First-principles data

Crystal & Space group & Case & Theory & Density of states within about 0.2 eV of the Fermi energy [states/eV per atom] & Average Fermi velocity [10⁵ m/s] & E$_{strain}$ [meV/atom] & Average in-plane stress (tensile positive) [GPa] \\
\hline
AlCuPdRh & F-43m, no. 216 & +3% biaxial strain in the (111) plane, other dimensions held & DFT (r2SCAN) & 0.266 & 6.585 & 31.21 & 11.62 \\